{"formula": "TiNiAl5 intermetallic", "sg": "R3m, #160", "case": "Zr replacing Ti (ZrTi), substitution level 1/4", "xc": "AM05", "remark": "doubtful: it includes the strain energy of another functional's geometry", "substitution energy E_sub [eV]": 0.3}
{"formula": "Mo2VReS8 (molybdenum vanadium rhenium sulfide)", "sg": "Cm, #8", "case": "Sb replacing S (Sb_S) (site 6 of 8), substitution level 1/16", "xc": "r2SCAN+D3(BJ)", "substitution energy E_sub [eV]": 0.7}
{"formula": "RhPd6Ni intermetallic", "sg": "P4/mmm, #123", "case": "Co replacing Rh (CoRh), substitution level 1/4", "xc": "DFT (PBEsol)", "substitution energy E_sub [eV]": -0.2}
{"formula": "SrCl4 (strontium chloride)", "sg": "P-1, #2", "case": "Te replacing Cl (TeCl) (site 3 of 4), substitution level 1/24", "xc": "HSE06 hybrid DFT", "remark": "doubtful: it includes the strain energy of another functional's geometry", "substitution energy E_sub [eV]": 0.4}
{"formula": "As2Ga2In5P5", "sg": "Cm, #8", "case": "Zn replacing Ga (ZnGa) (next to 4 P), substitution level 1/6", "xc": "HSE06 hybrid DFT", "remark": "doubtful: it includes the strain energy of another functional's geometry", "substitution energy E_sub [eV]": 1.1}
{"formula": "cobalt distannide", "sg": "I4/mcm, #140", "case": "Ga replacing Co (GaCo), substitution level 1/8", "xc": "DFT-LDA", "remark": "doubtful: it includes the strain energy of another functional's geometry", "substitution energy E_sub [eV]": 1.1}
{"formula": "Ca2MnSe3 (calcium manganese selenide)", "sg": "Cmcm, #63", "case": "Ga replacing Mn (GaMn), substitution level 1/6", "xc": "DFT (PBEsol)", "substitution energy E_sub [eV]": 0.0}
{"formula": "CuN2P", "sg": "I-42d, #122", "case": "Bi replacing Cu (BiCu), substitution level 1/8", "xc": "r2SCAN meta-GGA", "remark": "doubtful: two programs disagree under PBEsol", "substitution energy E_sub [eV]": 6.6}